DFT results

At the WC level, Ni2PI (P-6m2) shows a near-Fermi-level density of states (DOS, window half-width ≈ 0.2 eV) of 0.815 states/eV per atom and an avg. Fermi velocity v_F of 3.429 10⁵ m/s. According to GGA-PBEsol, Zn3S2Se (P3m1) (remark: without LO-TO splitting) has a maximum zone-center phonon frequency (no LO-TO splitting) of 331 cm^-1. At the r2SCAN meta-GGA level, FeCsSiO4 (Pna21) shows a largest on-site spin moment of 4.060 μ_B. According to PET-OMat-S (machine-learned potential), NiPt2IrSi4 (Pm) (under biaxial strain of -1.5% in the (001) plane) has a strain-induced change in total energy of 6.474 meV/atom and a mean in-plane normal stress in the tension-positive convention of -4.932 GPa. According to rev-vdW-DF2, ScInAsI (P-6m2) (at 1 GPa) has a near-Fermi-level density of states (DOS, window half-width ≈ 0.2 eV) of 0.533 states/eV per atom. At the GFN1-xTB (tight binding) level, Ge3C (P3m1) shows an isotropic shear modulus μ (Hill approximation) of 30.81 GPa, a Young's modulus E in the Hill approximation of 83.40 GPa, an elastic tensor component C11 of 128.3 GPa, an elastic tensor component C12 of 83.04 GPa, an elastic tensor component C13 of 57.22 GPa and an elastic tensor component C33 of 208.6 GPa. According to BLYP, NiSc3Si3 (C2/m) (under biaxial strain of -4.5% in the (001) plane) has a near-Fermi-level density of states (DOS, window half-width ≈ 0.4 eV) of 0.634 states/eV per atom, a strain-induced change in total energy of 50.31 meV/atom and a mean in-plane normal stress in the tension-positive convention of -10.56 GPa. At the SevenNet-0 (machine-learned potential) level, ZrAl2PbO6 (P4/mmm) (remark: without LO-TO splitting) shows a maximum zone-center phonon frequency (no LO-TO splitting) of 852 cm^-1.